Calculated properties

With r2SCAN meta-GGA, we obtain for RhCo4Ir3 (P4mm) (at 3 GPa) a lattice parameter a of 2.702 Å, a c lattice constant of 13.70 Å, a calculated density of 15.19 g/cm3, a mean nearest-neighbour (NN) spacing of 2.530 Å, a minimum first-shell coordination distance d_min of Ir of 2.584 Å and a maximum first-shell bond length around iridium of 2.702 Å.